Task: estimate the PBE0-D3(BJ) on r²SCAN+rVV10 geometries result for the reaction Ge-Ge + HCl → Ge-Cl + H-Ge of one molecule with one Ge-Ge bond in amorphous GeSe (at one 2.52 Å bond picked as typical, with the attacked Ge bonded to 4 Ge, and the leaving Ge to 2 Se and 2 Ge at angles of 85°, 114° and 120° to the bond) (remark: a learned potential made the glass).
Answer: theoretical supercell bandgap at the Γ point prior to insertion of the molecule 1.97 eV, theoretical Γ–Γ gap of the periodic cell at the reactant-complex geometry 1.95 eV, theoretical transition-state band gap at Γ 1.74 eV and theoretical Γ-point electronic gap of the cell in the reaction's final state 1.92 eV

Q: What does PBE0-D3(BJ) on r²SCAN+rVV10 geometries give for the reaction Zn-O + HBr → Zn-Br + H-O of one molecule with one Zn-O bond in amorphous InGaZnO4 (at one 1.97 Å bond picked as typical, with the attacked Zn bonded to 4 O, and the leaving O to 1 Zn, 1 Ga and 2 In at angles of 104°, 106° and 112° to the bond) (remark: a learned potential made the glass)?
A: The theoretical supercell bandgap at the Γ point prior to insertion of the molecule is 3.34 eV.